Simulation summary

Compound	Space group	Theory	Volume [Å³ per atom]
YAgOS	R-3m	LDA	16.4